formula	space group	functional	formation energy from the elements [eV/atom]
K2RhN2	P-3m1, trigonal	DFT-r2SCAN	-0.2
Ti5WZn4	P4/mmm, tetragonal	DFT-r2SCAN	-0.2